1. LaMn2Sn2 (I4/mmm, #139): DFT (PBEsol) (remark: not the ground state) net spin moment 1.40 μB/atom
2. Fe3PdNi12 (P4/mmm, #123), shear strain of +3% between the [001] and [110] directions: DFT (PBEsol) net spin moment 1.01 μB/atom
3. TiCoNi2 (P4/mmm): DFT-LDA net spin moment 0.04 μB/atom
4. FrCrF6 (R-3m, #166), ferromagnetic: hybrid DFT (HSE06) net spin moment 0.12 μB/atom
5. UCu2Ge2 (I4/mmm, #139): DFT (PBEsol) net spin moment 0.50 μB/atom; vs experiment: saturation moment per atom 0.176 μB
6. antifluorite K2ReCl6 (Fm-3m, #225): DFT-LDA (remark: not the ground state) net spin moment 0.33 μB/atom
7. InV4NiSe8 (F-43m, #216): vdW-DF2 (remark: doubtful) net spin moment 0.50 μB/atom
8. MnIr2Sn (Fm-3m, #225), in the MnIr2Ga lattice: MS-PBEl net spin moment 1.22 μB/atom
9. Fe3N8 (R-3m, #166), 120° spin structure: DFT-LDA net spin moment 0.00 μB/atom
10. MnN (I4/mmm), +2% biaxial strain in the (100) plane: mBEEF net spin moment 0.00 μB/atom
11. TaTi5C4 (P3m1, #156): DFT (PBEsol) net spin moment 0.04 μB/atom
12. CrGeAl2 (I4/mmm, #139), under 15 GPa: DFT (r2SCAN) net spin moment 0.00 μB/atom
13. CaMnPH (P63mc), on the lattice of CaCdPH: DFT (r2SCAN) net spin moment 1.25 μB/atom
14. Nb3Co8Pt (P3m1, #156), under 9 GPa: DFT (PBEsol) net spin moment 0.12 μB/atom
15. C6H16CoN10O8 (P-1, #2), +3.6% (001) biaxial strain: HSE06+D3 net spin moment 0.07 μB/atom
16. Mn2PtAl3 (Pmmm, #47), AFM ↑↓↑↓: DFT (r2SCAN) (remark: doubtful: it relaxed to a cell whose proportions differ from the given one's by over 8%) net spin moment 0.00 μB/atom